DFT results

formula	symmetry	case	functional	remark	hole mobility μh along the tetragonal, trigonal or hexagonal c axis [cm²/Vs]
tetragonal barium strontium gold antimonide (BaSrAuSb)	P4/nmm	carriers: holes	PBEsol, with HSE06's band energies	not converged	74